Computed values

Calculations on the etch step (*Si)(*SiH)2SiH + H2(g) → (*Si)(*SiH)SiH2 + *SiH2 (H2 breaking the Si-Si chain bond) on H-Si(110) surface with each top Si atom singly terminated (simulation cell of 1.25 nm²) with HSE06-D3(BJ)//r2SCAN+rVV10 (remark: its k-points omit Γ, so the gap may be too wide) yield a computed gap of the thin slab with its surface states (before the step) of 2.51 eV, a highest occupied level of the slab (before the step, relative to vacuum) of -5.54 eV, a lowest unoccupied level of the slab (before the step, relative to vacuum) of -3.03 eV, a computed gap of the thin slab with its surface states (at the transition state) of 2.18 eV and a computed gap of the thin slab with its surface states (with the products adsorbed) of 2.51 eV.